RuBiAs (P21/c) by r2SCAN => E_form -0.14 eV/atom